First-principles data

crystal & system & method & remark & mean bond length ⟨r⟩ of the stretching bonds [Å] & Cartesian force constant of the bonded pair projected onto the bond axis [eV/Å²] & share of the assigned vibration in the band [%] \\
\hline
amorphous SiO2 with 4.1 OH per nm² & band of the C-C stretch of CH3 bonded to C (mixed with the N-C stretch of CH2 bonded to C and N; the lower in wavenumber of 2 such; one mode per cell) at the reacting site before the step O-H* + (O)2Hf(NEtMe)2* → (O)3Hf(NEtMe)* + HNEtMe (earlier: Hf(NEtMe)4 binds at O-H and loses NEtMe as HNEtMe, then the grafted group loses NEtMe as HNEtMe to another O-H), 1.5 nm² cell & r2SCAN+rVV10 & one small patch, and a learned potential made the glass & 1.524 & 17.7 & 29 \\